DFT results

gaseous Ir(acac) (name: (acetylacetonato)iridium) was studied in ωB97M-V//ωB97X-D3(BJ) (remark: a ground state's spin is unsure), where its Ir 6s share of the extra electron's orbital in the relaxed anion equals 66 %, its Ir 5d share of the extra electron's orbital in the relaxed anion equals 8 %, its O 2p share of the extra electron's orbital in the relaxed anion equals 6 %, its share of the extra electron's orbital in the relaxed anion that lies outside the free atoms' occupied shells equals 17 % and its root-mean-square radius of the extra electron's orbital in the relaxed anion equals 2.0 Å.